1. self-trapped holes (a peroxide at charge +2) in amorphous In-Ga oxide (In:Ga = 1:5), EF = E_CBM, with the perfect film as reference: HSE06 (remark: a learned potential made the glass; not checked against measurements, and a related check on crystals missed) site standard deviation of E_f(q = +2) at EF = VBM 0.31 eV